When Ir₂PdIn₂Ga intermetallic in I4mm, No. 107 is calculated with AM05 (remark: doubtful: it includes the strain energy of another functional's geometry), the energy of mixing ΔE_mix (reference states: Ir₂PdGa₃ and Ir₂PdIn₃, both in space group P4/mmm) is 30.42 meV/atom.